DFT (r2SCAN) gives an O atom (bonded to 2 In and 1 Ga; 2.36 Å from the defect) at an O vacancy (charge +2; the missing O was bonded to 3 In and 1 Ga; nearest metals In at 2.1 Å, Ga at 2.4 Å, In at 2.5 Å, In at 2.7 Å and Ga at 3.3 Å) in In-Ga-O in the amorphous phase (In:Ga at. ratio 3:1) (remark: not checked against measurements; a learned potential made the glass; without the cell's charged background, about 0.2 eV higher per unit of positive charge; with the core hole its sign may differ) an initial-state O 1s core-level binding energy shift relative to the O average in the defect-free film of 0.25 eV and an O 1s binding energy shift in the initial-state approximation, relative to the same atom without the defect of 0.20 eV. DFT (r2SCAN) predicts that an O atom (neighbours Ga at 1.86 Å (which has 4 O), Ga at 2.00 Å (5 O), Ga at 2.05 Å (5 O), In at 2.42 Å (6 O); 2.88 Å from the defect) at interstitial H (charge -1; as H on metal; nearest metals Ga at 1.9 Å, In at 1.9 Å, Ga at 3.0 Å, Ga at 3.2 Å and Ga at 3.5 Å) in In-Ga-O in the amorphous phase (In:Ga at. ratio 1:5) (remark: not checked against measurements; a learned potential made the glass; usually not the lowest form at this charge; without the cell's charged background, about 0.2 eV higher per unit of positive charge; with the core hole its sign may differ) has an initial-state O 1s core-level binding energy shift relative to the O average in the defect-free film of 0.73 eV and an O 1s binding energy shift in the initial-state approximation, relative to the same atom without the defect of 0.78 eV. DFT (r2SCAN) gives an O atom (bonded to 4 Ga; 2.56 Å from the defect) at interstitial H (charge +1; as a hydroxyl; nearest metals Ga at 2.3 Å, Ga at 2.5 Å, Ga at 2.6 Å, In at 2.8 Å and In at 2.9 Å) in In-Ga-O in the amorphous phase (In:Ga at. ratio 1:2) (remark: not checked against measurements; a learned potential made the glass; without the cell's charged background, about 0.2 eV higher per unit of positive charge; with the core hole its sign may differ) an initial-state O 1s core-level binding energy shift relative to the O average in the defect-free film of 0.99 eV and an O 1s binding energy shift in the initial-state approximation, relative to the same atom without the defect of 0.07 eV. DFT (r2SCAN) predicts that an O atom (bonded to 1 Ga and 3 Zn; 3.19 Å from the defect) at an O vacancy (charge +2; the missing O was bonded to 2 Ga and 1 Zn; nearest metals Ga at 1.8 Å, Zn at 1.9 Å, Ga at 2.7 Å, In at 3.1 Å and Zn at 3.1 Å) in amorphous In-Ga-Zn oxide (In:Ga:Zn = 1:3:6) (remark: not checked against measurements; a learned potential made the glass; without the cell's charged background, about 0.2 eV higher per unit of positive charge; with the core hole its sign may differ) has an initial-state O 1s core-level binding energy shift relative to the O average in the defect-free film of -0.21 eV and an O 1s binding energy shift in the initial-state approximation, relative to the same atom without the defect of -0.01 eV.